| formula | symmetry | method | result |
|---|---|---|---|
| Ti2HfS6 | P-31m | r2SCAN+rVV10 | rms displacement of Hf along c at 298 K 0.122 Å; r.m.s. amplitude of thermal vibration of Hf transverse to the c-axis at T = 298 K 0.081 Å; rms displacement of Ti along c at 298 K 0.132 Å; r.m.s. amplitude of thermal vibration of Ti transverse to the c-axis at T = 298 K 0.093 Å; rms displacement of S along c at 298 K 0.096 Å; r.m.s. amplitude of thermal vibration of S transverse to the c-axis at T = 298 K 0.086 Å |
| YMnTeO6 | C2/c | r2SCAN+U | constant-volume specific heat capacity at 298 K 0.453 J/g·K |